Calculated properties

DFT-LDA gives hexagonal InTi4O2S (P-6m2) (remark: doubtful: it includes the strain energy of another functional's geometry) an energy of formation of -1.86 eV/atom.